Simulation summary

According to ωB97X-D3(BJ), gaseous C3F8⁻ (doublet, much stretched, anion of: octafluoropropane) (remark: the ion is at best metastable) has a lowest Hirshfeld atomic spin density among the C atoms of 0.05 and a maximum Hirshfeld net spin (α − β) at any one carbon centre of 0.47.
According to ωB97X-D3(BJ), gaseous 1,3-C4F6⁻ (doublet, anion of: hexafluoro-1,3-butadiene) has a lowest Hirshfeld atomic spin density among the C atoms of 0.02 and a maximum Hirshfeld net spin (α − β) at any one carbon centre of 0.36.
At the ωB97X-D3(BJ) level, gaseous C7F8⁻ (doublet, anion of: octafluorotoluene) shows a lowest Hirshfeld atomic spin density among the C atoms of 0.03 and a maximum Hirshfeld net spin (α − β) at any one carbon centre of 0.36.